Computed values

* AgZn2AlSe4 (space group I-42m): r²SCAN+rVV10 ΔE_f -0.76 eV atom⁻¹
* Mg4GeN4 (space group P-1, no. 2): r2SCAN ΔE_f -0.82 eV atom⁻¹
* Nb3Te2 (space group I4/mmm, no. 139): optB86b-vdW ΔE_f -0.34 eV atom⁻¹
* KCo2As2 (space group I4/mmm, no. 139): r²SCAN+rVV10 ΔE_f -0.37 eV atom⁻¹
* FePt5Ga2 (space group Cmmm, no. 65): r2SCAN ΔE_f -0.50 eV atom⁻¹
* CdIn2GeN4 (space group I-42m, no. 121): r2SCAN ΔE_f -0.08 eV atom⁻¹
* La2IrO6 (space group P21/c, no. 14): r2SCAN ΔE_f -2.49 eV atom⁻¹
* W6Fe7 mu phase: r2SCAN ΔE_f 0.13 eV atom⁻¹